Simulation summary

oxygen vacancy (V_O) close to the interface between amorphous Al₂O₃ and amorphous InGaZn₄O₇, 0.2 Å into the a-Al₂O₃ from interface 1
functional: TASK
remark: one site in one model; shallow levels aren't counted; a nearby site is lower; a lower state of another sort isn't counted; a lower structure may be missing
stable charge state at the VBM of amorphous InGaZn₄O₇: 2 e
stable charge state with the Fermi level at the conduction band minimum of a-InGaZn₄O₇: 0.00 e